compound  case  method  remark  Bader charge of O (ground state) [e]  Bader charge of O (with the core hole, counting its charge) [e]  adsorbate's gain of Bader electrons with the core hole (which overstates the charge transfer)
amorphous SiO2 bearing 4.1 OH groups per square nanometer  O atom (bonded to C and Hf, and to Si of the surface) of intact adsorbed Hf(OMe)4, coverage = 0.69/nm2  r2SCAN on r2SCAN+rVV10 geometries  one small patch, and a learned potential made the glass; the surface is metastable, as it has a lower form  -1.32  -0.77  0.14